Calculated properties

compound; space group; system; method; remark; isotropic component of the tin-119 hyperfine tensor [MHz]; ¹¹⁹Sn dipolar hyperfine coupling T (A∥ = a_iso + 2T) [MHz]
rutile SnO2; P42/mnm; Ca on Sn's site, charge -1, spin 1/2, about Cs symmetry, nucleus: Sn with 6 O at 2.05 to 2.07 Å, 4.72 Å from the atom with the most spin, mean of 2 alike; hybrid DFT (HSE06); the isotropic part lacks core polarization; 16.0; -0.97